With r2SCAN molecular dynamics, we obtain for the recoil ejection of SiF from the surface of Si(100)-(2×1), with one Cl on each dimer atom, then modified (Cl replaced by F: 3.4 per nm²) (kick along the outward normal to the group SiF as a whole, which has 3 Si-Si bonds to the surface and whose Si lies 1.93 Å below the highest atom, 1.18 nm² cell at 0 K, one trajectory after a recoil of 8.091 eV) a gain in potential energy (at 9.19 fs) of 0.99 eV, a gain in potential energy (at 19.33 fs) of 2.95 eV, a gain in potential energy (at 31.72 fs) of 4.67 eV, a gain in potential energy (at 47.55 fs) of 5.28 eV, a gain in potential energy (at 66.97 fs) of 5.75 eV and a gain in potential energy (at 85.9 fs) of 6.10 eV.
With r2SCAN molecular dynamics, we obtain for one impact of a neutral 25 eV Cl atom on uncovered W(110) substrate (0° off normal, aimed 0.1 Å from the uppermost W, initial line of flight 0.10 Å from top W and 1.48 Å from W at depth 2.1 Å, T_sub = 0 K, depth w.r.t. the uppermost host atom (+ below, − above)) (remark: one trajectory, not a mean) a gain in potential energy (at 0.7 fs) of -1.64 eV, a gain in potential energy (at 5.9 fs) of -2.67 eV, a gain in potential energy (at 11 fs) of -3.35 eV, a gain in potential energy (at 16.3 fs) of 4.95 eV, a gain in potential energy (at 20.4 fs) of 21.59 eV and a gain in potential energy (at 27.4 fs) of -0.93 eV.